Calculated properties

| crystal | symmetry | method | remark | formation energy [eV/atom] | observed |
|---|---|---|---|---|---|
| Ni2WTiHf2Si6 | Cm, no. 8 | DFT (r2SCAN) | - | -0.43 | - |
| Sc6GeTe5 | C2/m, no. 12 | MACE-MPA-0 (machine-learned potential) | - | -1.15 | - |
| Ni2VTe3 | P2_1/m, no. 11 | DFT-LDA | doubtful: it includes the strain energy of another functional's geometry | -0.32 | - |
| VTeI | P2_1/m, no. 11 | rSCAN | doubtful: it includes the strain energy of another functional's geometry | -0.71 | - |
| Au4AgMgCa | I-4m2, no. 119 | r2SCAN+D3(BJ)-ATM+SOC | - | -0.55 | - |
| Ti3ZrGe2 | I4mm, no. 107 | PET-MAD-S 1.6 (machine-learned potential) | - | -0.71 | - |
| Mn2Ti3Zr | P4/mmm, no. 123 | hybrid DFT (HSE06) | - | 0.33 | - |
| PtTe2 | P63mc | rVV10 | - | -0.33 | PtTe2 (P-3m1): formation enthalpy -14 kcal/mol, or -0.202 eV/atom (298 K) |
| Al5Ga5CdO16 | Cm, no. 8 | PBEsol+D3(BJ) | doubtful: it includes the strain energy of another functional's geometry | -2.45 | - |
| Zn2NiFe | P4/mmm, no. 123 | DFT-LDA | doubtful: it includes the strain energy of another functional's geometry | -0.12 | - |
| Zn3Y2 | Cmcm, no. 63 | DFT (r2SCAN) | - | -0.41 | - |
| InY4Se2S | I4/mmm, no. 139 | DFT-LDA | - | -1.67 | - |
| Cu4Pd4Mn | I4/mmm, no. 139 | MACE-MPA-0 (machine-learned potential) | - | -0.15 | - |
| HgCdSe2 | Cm, no. 8 | SG4 | - | -0.35 | - |
| Rb2Se5 | C2/m, no. 12 | DFT (PBEsol) | - | -0.60 | - |
| Nb10SeO3 | Amm2 | MACE-MPA-0 (machine-learned potential) | doubtful: it includes the strain energy of another functional's geometry | -0.79 | - |